Calculated properties

Crystal & Symmetry & Method & Average volume per atom [Å³ per atom] \\
\hline
Zr₅Ru₆As₆ & Im3̄m & GGA-PBE & 16.7 \\
SrCa & P3̄m1 & r²SCAN+rVV10 & 49.0 \\
LiVF₃ & Fddd & r²SCAN+rVV10 & 11.0 \\
ScNi₂B₂ & Cmmm & r²SCAN & 10.5 \\
La₃SmAl₂ & Fmm2 & r²SCAN & 29.4 \\
Ba₂SrMoO₆ & R3̄ & r²SCAN & 15.8 \\
Be2SeI2 & I-4m2 & vdW-DF-cx & 25.1 \\
HfS₃ & P6₃/mmc & r²SCAN+rVV10 & 21.9 \\
MgMn3C & P4mm & r²SCAN & 13.4 \\
Ca₅Te₃O₁₄ & Cmce & r²SCAN & 12.9 \\
SrCaF4 & P-6 & r²SCAN & 13.2 \\
Co₆AsP₂ & Amm2 & r²SCAN & 11.2 \\
LaY2B6 & P6/mmm & r²SCAN & 12.7 \\
CeIrSi2 & Cmcm & GGA-PBE & 18.6 \\
Sr2RhH5 & Pmn21 & r²SCAN+rVV10 & 13.6 \\
ReCo₂Pd₂ & I4/mmm & r²SCAN & 13.4 \\
Gd₆S₁₁ & Pm & GGA-PBE & 21.4 \\
K₃Fe₄Cl₁₂ & P1 & r²SCAN+U+rVV10 & 23.7 \\
RbBiO₃ & R3̄ & GGA-PBE & 19.3 \\
NiZr2S4 & R-3m & r²SCAN+rVV10 & 20.5 \\
Hf₂SnO₆ & Pbcn & r²SCANh & 12.1 \\
P₆S₃ & C2/c & r²SCAN+D4 & 25.2 \\
Cs₂WZn₂As₄ & P4₂/mcm & r²SCAN+rVV10 & 27.9 \\
RbSrBrCl₂ & P4/mbm & r²SCAN+rVV10 & 34.5 \\